Computed values

Q: What does DFT (PBE) give for the Al2 Si1 (10-10) surface [P-3m1] (17.2 Å thick film)?
A: The average nearest-neighbor distance is 2.710 Å, the film thickness measured between the outermost atomic centers is 16.31 Å and the minimum interatomic distance is 2.665 Å.

Q: What does PBE+D3 give for the (111) surface of trimagnesium diphosphide (Mg3P2) [Pn-3m] (3.5 Å thick film)?
A: The EA is 2.7 eV.

Task: estimate the PBE0@PBE result for the O2 S1 Zn3 (110) surface [Cmc21] (15.5 Å thick film).
Answer: VBM depth below vacuum 7.9 eV

Q: What does HSE06@PBE give for the (11-20) surface of aluminium nitride (AlN) (4.7 Å thick film)?
A: The VBM depth below vacuum is 6.3 eV.
Measurements on AlN (P63mc) find an ionisation energy of 9.5 eV (air-exposed epitaxial film, unchanged after sputter and anneal, synchrotron ARUPS).

Q: What does rVV10 give for the Ir3 Pt1 (0001) surface [P63/mmc] (6.7 Å thick film) (remark: doubtful: it includes the strain energy of another functional's geometry)?
A: The surface energy σ is 1.9 J m-2.

Q: What does GFN1-xTB (tight binding) give for Al5 As6 Ga2 In1 P2 [Pm]?
A: The cell volume per atom is 22 Å3/atom.

Task: estimate the MACE-MPA-0 (machine-learned potential) result for Al2 C4 Nb3 Ti3 [P3m1].
Answer: bulk modulus B0 191 GPa

Q: What does DFT (LDA) give for the Cd1 Te2 Zn1 (11-20) surface [R3m] (4.4 Å thick film)?
A: The calculated minimum direct band gap is 2.284 eV.

Q: What does HSE06@PBE give for the (11-20) surface of potassium lutetium tetrafluoride (KLuF4) [R-3m] (5.8 Å thick film)?
A: The calculated Eg is 8.8 eV.

Task: estimate the PBE+D3(BJ) result for Fe incorporated on the Nb sublattice (Fe_Nb) in Nb1 S4 W1 [R3m] (1 in every 4 substituted) (remark: doubtful).
Answer: DOS near EF (about ±0.4 eV) 0.146 states/eV per atom

Task: estimate the DFT (r2SCAN) result for the (010) surface of PtPdSi2 [Pmc21] (12.0 Å film).
Answer: electron work function 4.8 eV

Q: What does DFT (r2SCAN) give for the Ag1 Co1 (10-10) surface [R-3m] (5.5 Å thick film)?
A: The total magnetic moment per atom is 0.9 μB/atom.

Q: What does HSE06@PBE give for S1 Se1 Sn2 [Amm2] (remark: doubtful: the k-points may have missed a band edge, or a crossing of bands)?
A: The calculated minimum direct band gap is 1.284 eV.

Q: What does DFT (r2SCAN) give for Zn substituting for Ag in AgAl5 [C2/m] (1 in 6)?
A: The DOS near EF (about ±0.4 eV) is 0.348 states/eV per atom.

Task: estimate the DFT (PBEsol) result for the Cd2 S5 Zn3 (11-20) surface [R3m] (5.9 Å thick film).
Answer: VBM depth below vacuum 6.1 eV

Task: estimate the LAK result for Sr substituting for La in LaPd2Ge2 [I4/mmm] (1 in 5).
Answer: DOS near EF (about ±0.4 eV) 0.530 states/eV per atom

Q: What does r2SCAN+rVV10 give for Mn incorporated on the vanadium sublattice (Mn_V) in N2 V1 W1 [Imm2] (1 in every 8 substituted)?
A: The DOS near EF (about ±0.4 eV) is 0.401 states/eV per atom, the spin polarization near EF is 4.92 %, the cell spin magnetic moment is 4.799 Bohr magnetons and the largest atomic spin magnetic moment is 3.497 Bohr magnetons.

Q: What does r2SCAN+rVV10 give for Ge1 S1 Sn1 Te1 [R3m]?
A: The calculated largest eigenvalue gap in the neighborhood of the Fermi level is 0.448 eV and the calculated energy separation between the highest filled and lowest empty states is 0.448 eV.

Q: What does DFT (PBE) give for the Nb1 P1 Se1 (100) surface [Immm] (3.4 Å thick film)?
A: The electron work function is 4.4 eV.

Task: estimate the PBE+D2 result for a neutral Ge-on-Si antisite (site 2 of 2) in GeSi5N8 [I-4] (28-atom cell, from the pure elements) (remark: doubtful: it includes the strain energy of another functional's geometry).
Answer: defect formation energy 2.4 eV

Task: estimate the HSE06@PBE result for a nanosheet of Pb3 S2 Se2 Sn1 (remark: doubtful).
Answer: VBM depth below vacuum 4.7 eV

Q: What does WC give for the (100) surface of hafnium titanate (HfTiO4) [I-4m2] (7.8 Å thick film)?
A: The EA is 3.8 eV.

Q: What does HSE06@PBE give for C3 Ge2 Si5 [C2]?
A: The calculated Eg is 1.1 eV.

Q: What does PET-OMat-S+D3(BJ) (machine-learned potential) give for Cs2 F3 H3 Mn1 [Fmm2]?
A: The cell volume per atom is 19 Å3/atom.